| Crystal | Symmetry | System | Functional | Remark | Mean electron effective mass [m_e] |
|---|---|---|---|---|---|
| ScAgCr2O8 | I-4m2, #119 | at p = 8 GPa | r²SCAN | - | 1.34 |
| Mg2CdI6 | C2/m, #12 | at p = 4 GPa | HSE06+D3 | - | 0.48 |
| LaYAl2O6 | Imm2 | +1.6% uniaxial strain along [100] | r²SCAN | - | 0.76 |
| ordered Mg0.75Cd0.25F2 | Cmmm, #65 | (100)-plane biaxial strain: +1.5% | GGA-PBEsol | - | 0.56 |
| Sr3Al2O6 | I4/mmm, #139 | (100)-plane biaxial strain: +2.4% | LAK | - | 0.60 |
| C4H6Cl10Ge4 | P-1, #2 | - | vdW-DF-C09 | doubtful | 2.44 |
| BaIn2SnO6 | R-3, #148 | in the SrIn2SnO6 lattice | r²SCAN | - | 0.35 |
| In2Zn2O5 | P-3m1, #164 | - | rev-vdW-DF2 | - | 0.18 |
| Mg2Ta2O7 | C2/m, #12 | - | r²SCAN | - | 1.81 |
| C34H44 | P-1 | at 1.5 GPa | HISS | - | 2.93 |
| C12H4F4Cl2O2 | P-1, #2 | - | r²SCAN+D3(BJ) | doubtful | 2.54 |
| C10H12P2O8S2 | P-1, #2 | - | r²SCAN+D3(BJ) | doubtful | 2.73 |
| ZrSn2SSe5 | P3m1 | - | SCAN | - | 0.44 |
| ordered AlP0.2Sb0.8 | R3m, #160 | biaxially strained by +1.5% in the (0001) plane, cell otherwise fixed | GGA-PBEsol | doubtful: the gap is so narrow that the bands may be inverted | 0.11 |
| ZrS3 | P2_1/m, #11 | under uniaxial strain of -1.5% in the [001] direction | SCAN+rVV10 | - | 0.76 |
| tetragonal CaTiO3 | - | under uniaxial strain of -2.25% in the [001] direction | GGA-PBEsol | doubtful | 0.71 |